{"compound": "beta-sodium disulfide", "system": "biaxial ε∥ = -0.5%, (0001) plane", "method": "GGA-PBEsol", "strain energy [meV/atom]": 0.463, "average of the two in-plane principal stresses (tension taken as positive) [GPa]": -0.385}
{"compound": "intermetallic Ni3Sn4", "space_group": "C2/m, #12", "system": "biaxial ε∥ = +0.8%, (010) plane", "method": "PET-OMAD-S (machine-learned potential)", "strain energy [meV/atom]": 1.028, "average of the two in-plane principal stresses (tension taken as positive) [GPa]": 1.185}
{"compound": "Cd4Zn2S3Se3", "space_group": "P3m1", "system": "+1.5% biaxial strain in the (0001) plane", "method": "PET-OMAD-S (machine-learned potential)", "strain energy [meV/atom]": 3.191, "average of the two in-plane principal stresses (tension taken as positive) [GPa]": 1.364}
{"compound": "α-cristobalite SiO2", "space_group": "P41212", "system": "-1.5% uniaxial strain along [001]", "method": "non-SCC DFTB (tight binding)", "strain energy [meV/atom]": 0.343, "applied uniaxial stress (σ > 0 for tension) [GPa]": -0.547}
{"compound": "intermetallic RuCuAl", "space_group": "F-43m, #216", "system": "biaxial ε∥ = -1.5%, (111) plane", "method": "GGA-PBE", "strain energy [meV/atom]": 1.975, "average of the two in-plane principal stresses (tension taken as positive) [GPa]": -1.382}
{"compound": "layered lithium cobalt oxide", "system": "biaxial ε∥ = -1%, (11-20) plane", "method": "BLYP", "strain energy [meV/atom]": 1.527, "average of the two in-plane principal stresses (tension taken as positive) [GPa]": -2.990}
{"compound": "titanium niobium oxide (TiNbO4)", "space_group": "I-4m2, #119", "system": "biaxial ε∥ = +3.6%, (001) plane", "method": "CHGNet 0.3.0 (machine-learned potential)", "strain energy [meV/atom]": 17.71, "average of the two in-plane principal stresses (tension taken as positive) [GPa]": 5.662}
{"compound": "Au4AgIn2Sn", "space_group": "Pmm2", "system": "-2.25% uniaxial strain along [100], other dimensions held", "method": "PET-OMAD-S (machine-learned potential)", "strain energy [meV/atom]": 2.654, "applied uniaxial stress (σ > 0 for tension) [GPa]": -1.983}
{"compound": "NaReO4 (sodium perrhenate)", "space_group": "I4_1/a, #88", "system": "biaxial ε∥ = +3.6%, (001) plane", "method": "WC", "strain energy [meV/atom]": 4.878, "average of the two in-plane principal stresses (tension taken as positive) [GPa]": 1.450}
{"compound": "scandium aluminum gallium oxide (Sc2AlGaO6)", "space_group": "Cm, #8", "system": "biaxial ε∥ = -2.4%, (010) plane", "method": "GGA-PBE", "strain energy [meV/atom]": 15.07, "average of the two in-plane principal stresses (tension taken as positive) [GPa]": -8.710}
{"compound": "CuGaSSe", "space_group": "Pmm2", "system": "-1% biaxial strain in the (001) plane", "method": "GGA-PBE", "strain energy [meV/atom]": 1.197, "average of the two in-plane principal stresses (tension taken as positive) [GPa]": -0.880}
{"compound": "Ge2STe", "space_group": "Cm", "system": "-2% biaxial strain in the (001) plane", "method": "SevenNet-0 (machine-learned potential)", "strain energy [meV/atom]": 1.534, "average of the two in-plane principal stresses (tension taken as positive) [GPa]": -0.436}
{"compound": "magnesium zinc oxide (MgZnO2)", "space_group": "P3m1, #156", "system": "(0001) plane strained biaxially by +1.5%, remaining dimensions unchanged", "method": "GGA-PBEsol", "strain energy [meV/atom]": 5.380, "average of the two in-plane principal stresses (tension taken as positive) [GPa]": 4.430}
{"compound": "intermetallic Ti4GaAl3", "space_group": "Pmmm, #47", "system": "(010) plane strained biaxially by +1.5%, remaining dimensions unchanged", "method": "GGA-PBE", "remark": "doubtful", "strain energy [meV/atom]": 6.120}
{"compound": "intermetallic BaMg14Ga", "space_group": "Amm2, #38", "system": "biaxial ε∥ = -1%, (010) plane", "method": "PET-OMat-S (machine-learned potential)", "strain energy [meV/atom]": 0.889, "average of the two in-plane principal stresses (tension taken as positive) [GPa]": -0.573}
{"compound": "wurtzite copper(I) chloride", "space_group": "P6_3mc, #186", "system": "biaxial ε∥ = -3%, (0001) plane", "method": "GGA-PBEsol", "strain energy [meV/atom]": 6.800, "average of the two in-plane principal stresses (tension taken as positive) [GPa]": -1.763}